[MEAM (force field)] Pd (Fm-3m), -3% biaxial strain in the (110) plane: strain energy = 21.22 meV atom⁻¹, average in-plane stress (tensile positive) = -7.745 GPa
[PET-OMat-S (machine-learned potential)] NbRuRhCo (Pmmm), +1.5% biaxial strain in the (001) plane: strain energy = 6.890 meV atom⁻¹, average in-plane stress (tensile positive) = 5.153 GPa
[Stillinger-Weber (force field)] ordered W0.5Mo0.5Te2, 2D sheet, -1.2% biaxial strain in its plane: strain energy = 3.501 meV atom⁻¹, average in-plane stress (tensile positive) = -1.310 N/m
[CHGNet 0.3.0 (machine-learned potential)] hafnium silicate (F-43m), +2% biaxial strain in the (111) plane: strain energy = 5.706 meV atom⁻¹, average in-plane stress (tensile positive) = 2.019 GPa
[MACE-MPA-0 (machine-learned potential)] In2Al2PBi3 (Pmm2), -1.2% biaxial strain in the (010) plane: strain energy = 1.851 meV atom⁻¹, average in-plane stress (tensile positive) = -0.768 GPa
[RPBE] Mg2SnGeO6 (R3), +2.25% shear strain between [0001] and [11-20] (remark: doubtful: it includes the strain energy of another functional's geometry): strain energy = 1.382 meV atom⁻¹
[DFT-PBE] ordered Mg0.5Cd0.5Se (R3m), -0.5% biaxial strain in the (10-10) plane: strain energy = 0.296 meV atom⁻¹, average in-plane stress (tensile positive) = -0.335 GPa
[PET-OMat-S (machine-learned potential)] ordered ZnS0.5Se0.5 (P3m1), +4.5% biaxial strain in the (0001) plane, other dimensions held: strain energy = 36.82 meV atom⁻¹, average in-plane stress (tensile positive) = 5.384 GPa
[DFT-PBEsol] L10 PtZn (P4/mmm), -3.6% biaxial strain in the (001) plane (remark: doubtful): strain energy = 25.43 meV atom⁻¹
[PET-OMat-S (machine-learned potential)] ordered Hf0.5Ti0.5O2 (Pc), +1% biaxial strain in the (001) plane: strain energy = 2.068 meV atom⁻¹, average in-plane stress (tensile positive) = 2.798 GPa
[DFT (LDA)] ScGa2PO7 (Cm), +1.5% uniaxial strain along [010]: strain energy = 0.729 meV atom⁻¹, uniaxial tensile stress (negative in compression) = 1.637 GPa
[DFT-PBEsol] MgGaAlO4 (Imma), -1.6% uniaxial strain along [100]: strain energy = 2.181 meV atom⁻¹, uniaxial tensile stress (negative in compression) = -4.117 GPa
[DFT-PBEsol] SnSi4Ge5 (Cm), +2.4% uniaxial strain along [001], other dimensions held: strain energy = 6.094 meV atom⁻¹, uniaxial tensile stress (negative in compression) = 3.593 GPa
[GFN1-xTB (tight binding)] Ga5AlPAs5 (P3m1), +0.5% uniaxial strain along [1-100]: strain energy = 0.137 meV atom⁻¹, uniaxial tensile stress (negative in compression) = 0.395 GPa
[PET-MAD-S 1.6 (machine-learned potential)] PbRe2O6 (R-3m), -2.4% uniaxial strain along [0001]: strain energy = 9.343 meV atom⁻¹, uniaxial tensile stress (negative in compression) = -9.673 GPa
[PET-OMat-S (machine-learned potential)] half-Heusler yttrium platinum bismuthide, -4.5% biaxial strain in the (111) plane: strain energy = 56.89 meV atom⁻¹, average in-plane stress (tensile positive) = -8.335 GPa
[PET-OMat-S (machine-learned potential)] CaPd2As2 (I4/mmm), -4.5% biaxial strain in the (001) plane, other dimensions held: strain energy = 49.50 meV atom⁻¹, average in-plane stress (tensile positive) = -9.978 GPa
[DFT (r2SCAN)] NASICON-type RbSn2P3O12, -0.8% uniaxial strain along [0001]: strain energy = 0.428 meV atom⁻¹, uniaxial tensile stress (negative in compression) = -1.105 GPa
[SevenNet-0 (machine-learned potential)] ZnSiN2 (R-3m), +1.8% shear strain between [0001] and [11-20]: strain energy = -0.141 meV atom⁻¹, shear stress σs = -0.241 GPa
[PET-OMAD-S (machine-learned potential)] Ag3Cu3Sn2 (Pm), +1.5% biaxial strain in the (001) plane: strain energy = 3.048 meV atom⁻¹, average in-plane stress (tensile positive) = 1.951 GPa
[PET-MAD-S 1.6 (machine-learned potential)] Fe2Co (R32), -2.25% biaxial strain in the (0001) plane: strain energy = 19.63 meV atom⁻¹, average in-plane stress (tensile positive) = -14.86 GPa
[SevenNet-l3i5 (machine-learned potential)] Ti4TaGa4Al (C2/m), -1% uniaxial strain along [001]: strain energy = 0.312 meV atom⁻¹, uniaxial tensile stress (negative in compression) = -0.646 GPa
[GFN1-xTB (tight binding)] InGa3N4 (Cm), +3% biaxial strain in the (100) plane, other dimensions held: strain energy = 15.81 meV atom⁻¹, average in-plane stress (tensile positive) = 5.676 GPa
[SevenNet-l3i5 (machine-learned potential)] Ga5AlN6 (Cm), -1.2% uniaxial strain along [010]: strain energy = 1.376 meV atom⁻¹, uniaxial tensile stress (negative in compression) = -3.198 GPa